Computed values

According to r²SCAN, Fe substituting for V in VOF2 (Cc) (1 in 8) has a total spin moment per cell of 11 μ_B and a highest spin moment of any atom of 3.894 μ_B.
According to MVS, a neutral Zn monovacancy (site 2 of 3) in Mg<sub>3</sub>CdZn<sub>3</sub>O<sub>7</sub> (magnesium cadmium zinc oxide) (Cm, #8) (cell size N<sub>atoms</sub> = 28) has a total spin moment per cell of 1.989 μ_B and a highest spin moment of any atom of 0.424 μ_B.
According to r2SCAN+D4, N-site Se in Al<sub>6</sub>C<sub>3</sub>N<sub>2</sub> (R-3m, #166) (on 1 of 8 sublattice sites) (remark: doubtful) has a total spin moment per cell of 0.125 μ_B and a highest spin moment of any atom of 0.004 μ_B.
According to optB88-vdW, Al-site Zn in CaTi2O4-type magnesium aluminate (on 1 of 20 sublattice sites) has a total spin moment per cell of 0.998 μ_B and a highest spin moment of any atom of 0.345 μ_B.
According to PBEsol, Pb substituting for Ta in Ba2LaTaO6 (C2/m) (1 in 4) has a total spin moment per cell of 1 μ_B and a highest spin moment of any atom of 0.130 μ_B.
At the PBEsol+U level, Sc-site Ti (site 2 of 2) in Ba<sub>3</sub>Sc<sub>4</sub>O<sub>9</sub> (barium scandium oxide) (R-3m, #166) (on 1 of 12 sublattice sites) shows a total spin moment per cell of 1 μ_B and a highest spin moment of any atom of 0.808 μ_B.
According to r2SCAN+rVV10, As-site Ge (7-fold site) in CaAs<sub>2</sub> (calcium arsenide) (Pnma, #62) (on 1 of 16 sublattice sites) (remark: doubtful) has a total spin moment per cell of 0.481 μ_B and a highest spin moment of any atom of 0.073 μ_B.
According to r2SCANh, Mg-site Er (4-fold site) in Mg<sub>3</sub>Nb<sub>6</sub>O<sub>11</sub> (magnesium niobium oxide) (P-3m1, #164) (on 1 of 6 sublattice sites) (remark: doubtful) has a total spin moment per cell of 2.5 μ_B and a highest spin moment of any atom of 2.925 μ_B.
According to r2SCAN+rVV10, Co-site Pt (site 1 of 2) in Ca<sub>3</sub>Co<sub>2</sub>O<sub>6</sub> (calcium cobalt oxide) (R-3c, #167) (on 1 of 8 sublattice sites) has a total spin moment per cell of 11 μ_B and a highest spin moment of any atom of 2.829 μ_B.
According to r2SCAN+D3(BJ)-ATM, a neutral Cl monovacancy in AlSCl (P2<sub>1</sub>/m, #11) (cell size N<sub>atoms</sub> = 48) has a total spin moment per cell of 1 μ_B and a highest spin moment of any atom of 0.294 μ_B.
According to r2SCAN+D3(BJ)-ATM, a neutral H monovacancy in RbGaPH (P3m1, #156) (cell size N<sub>atoms</sub> = 36) has a total spin moment per cell of 1 μ_B and a highest spin moment of any atom of 0.159 μ_B.
According to r²SCAN, Co-site Mg in MnCoGe (manganese cobalt germanide) (P6<sub>3</sub>/mmc, #194) (on 1 of 12 sublattice sites) (remark: doubtful) has a total spin moment per cell of 51.4 μ_B.
According to MS-PBEl, In-site Er in indium vanadate-V (on 1 of 4 sublattice sites) has a total spin moment per cell of 3 μ_B and a highest spin moment of any atom of 2.884 μ_B.
At the SOGGA level, a neutral S monovacancy (next to 2 Ag and 3 Cr) in Ag<sub>2</sub>Cr<sub>3</sub>TaS<sub>8</sub> (silver chromium tantalum sulfide) (P2/m, #10) (cell size N<sub>atoms</sub> = 28) (remark: not the ground state) shows a total spin moment per cell of 18 μ_B and a highest spin moment of any atom of 2.884 μ_B.
At the PBEsol+SOC level, a neutral Sb monovacancy (site 2 of 2) in B<sub>4</sub>PAsSb<sub>2</sub> (R3m, #160) (cell size N<sub>atoms</sub> = 32) (remark: doubtful: the moment doesn't fit the electron count, so bands are partly filled on this k-mesh) shows a total spin moment per cell of 0.713 μ_B, a highest spin moment of any atom of 0.224 μ_B and a largest absolute orbital contribution to an atom's magnetic moment of 0.000 μ_B.
According to r2SCAN+rVV10, Hg substituting for In (4-fold site) in In3AlSe6 (Cm) (1 in 12) (remark: doubtful) has a total spin moment per cell of 1 μ_B.